crystal & symmetry & case & functional & result \\
\hline
Al3N2P & Imm2 & -0.8% biaxial strain parallel to (001) & r²SCAN & softest optical mode frequency at q = 0 (negative if unstable) 195.1 cm⁻¹ \\
Nb7Ir & I4/mmm & - & GGA-PBEsol & elastic stiffness c33 337.6 GPa; elastic stiffness c44 70.56 GPa; ν_VRH 0.332; longitudinal wave velocity of the polycrystalline aggregate 5.533 km s⁻¹; S-wave velocity of the polycrystalline material 2.775 km s⁻¹; elastic Debye temperature θ_D 360.8 K \\
TaNb3N4 & Cm & - & r²SCAN & crystallographic density D_x 9.867 g/cm3; mean distance to the closest neighbouring atom 2.213 Å; a 10.69 Å; cell length b 2.902 Å; unit-cell edge length c 5.811 Å; conventional-cell β 105.8 deg \\
Hg2ZnSSe2 & P3m1 & - & Stillinger-Weber (force field) & V/N 25.2 Å³/atom \\